Simulation summary

Formula	Space group	Theory	Δn (HSE06)	Refractive index n (HSE06)
ordered Sn0.5Ge0.5Te	#160	HSE06, on the structure from r²SCAN+rVV10, of the electrons alone, at long wavelengths	0.394	5.844